formula & symmetry & system & theory & remark & result \\
\hline
Y₂CuSn & P4/mmm & - & PBEsol & - & lowest optical phonon at the zone centre (negative if imaginary) 17.52 cm⁻¹ \\
HfZr₃O₈ & Pmm2 & - & r2SCAN & - & calculated smallest direct gap 4.968 eV \\
RbIBr₂ & R-3m & - & PBEsol & - & volume 36.5 Å³/atom \\
Ti₆PdCd & Pm-3 & - & SCAN+rVV10 & - & volume 16.5 Å³/atom \\
HgIn4P4S & R3m & - & TASK & - & hole mass (harmonic mean over directions) 0.234 m_e \\
ZrHfAg & P4/nmm & - & HISS+SOC & - & density of states within about 0.2 eV of the Fermi level 0.832 states/eV per atom \\
InAl₄N₃As₂ & I-4m2 & - & PBEsol & - & lowest optical phonon at the zone centre (negative if imaginary) 31.18 cm⁻¹ \\
Sr₆In₂GaSi₃ & C2 & - & r2SCAN & - & density of states within about 0.4 eV of the Fermi level 0.387 states/eV per atom; highest zone-centre vibration of the computed cell 251.0 cm⁻¹; energy of mixing from Sr2InSi and Sr2GaSi in the Amm2 structure 3.272 meV/atom \\
Ba₂Cu₃AgO₄ & C2/m & under 1.5 GPa pressure & HSE06 & - & calculated band gap 2.89 eV \\
VMoWS4 & Cm & - & MACE-MPA-0 (machine-learned potential) & not the ground state & shear modulus (Hill average) 68.64 GPa; Young's modulus (Hill average) 167.6 GPa; highest zone-centre vibration of the computed cell 370.0 cm⁻¹; energy of mixing from VMo2S4 and VW2S4 in the C2/m structure 2.454 meV/atom; Poisson's ratio (Hill average) 0.221; longitudinal speed of sound in a polycrystal 5.300 km/s \\
CaCu2SiP & I4mm & - & HISS & - & density of states within about 0.2 eV of the Fermi level 0.152 states/eV per atom \\
ZrGaAl2 & I4/mmm & - & vdW-DF3-opt1 & - & density of states within about 0.2 eV of the Fermi level 0.309 states/eV per atom; mean Fermi velocity 6.709 10⁵ m/s; shear modulus (Hill average) 80.92 GPa; Young's modulus (Hill average) 193.9 GPa; elastic constant C11 190.1 GPa; elastic constant C12 103.6 GPa \\
AlBN₂ & Pm & biaxially strained by +0.75% in the (100) plane & PBEsol on HSE06 bands + spin-orbit coupling & doubtful & electron mobility at 300 K (normal to the strained plane) 89.45 cm²/(V s) \\
MgRu2Ge2 & I4/mmm & - & HSE06 & - & elastic constant C33 212.9 GPa; elastic constant C44 22.75 GPa; Poisson's ratio (Hill average) 0.373; longitudinal speed of sound in a polycrystal 5.199 km/s; transverse speed of sound in a polycrystal 2.338 km/s; elastic Debye temperature 306.6 K \\
Zr₃Ti₃Al₂Si & P-62m & - & PBEsol+DMFT & - & largest lasting moment of a d shell in the paramagnet 0.225 μB; largest instantaneous moment of a d shell 1.644 μB; mass enhancement of the quasiparticles 1.136 \\
Sr₂CdC₃N₆ & C2/m & - & r2SCAN & - & longitudinal speed of sound in a polycrystal 5.080 km/s; transverse speed of sound in a polycrystal 2.067 km/s; elastic Debye temperature 277.9 K \\
NbRu₄Al₃ & Pmmm & - & PBEsol & - & volume 13.8 Å³/atom \\
VWSe₃Te & P3m1 & cell parameters taken from NbWSe₃Te & r2SCAN+D3(BJ)-ATM & - & magnetic moment 0.17 μB/atom \\
W₄NiGaC₂ & P-6m2 & - & r2SCAN+rVV10 & doubtful: the average over energy may be far from the value at the Fermi level itself, and can even change the other way & density of states within about 0.2 eV of the Fermi level 0.638 states/eV per atom \\
IrPb & P6₃/mmc & - & SCAN+rVV10 & - & density of states within about 0.4 eV of the Fermi level 0.642 states/eV per atom \\
Hf₂AgCu & P4mm & - & LAK & - & volume 19.0 Å³/atom \\
SrRhCoP₂ & I-4m2 & - & PBEsol & without LO-TO splitting & highest zone-center phonon 381 cm-1 \\
YFe₂Ga₂C & P4/mmm & biaxially strained by -1.5% in the (001) plane & r2SCAN & - & strain normal to the (001) plane 1.093 % \\
HfTi3N2 & Imma & - & r2SCAN & - & density 7.412 g/cm³; mean distance to the nearest neighbour 2.097 Å; lattice constant a 6.168 Å; lattice constant b 6.996 Å; lattice constant c 7.271 Å; mean distance from Ti to its 3 nearest neighbours 2.099 Å \\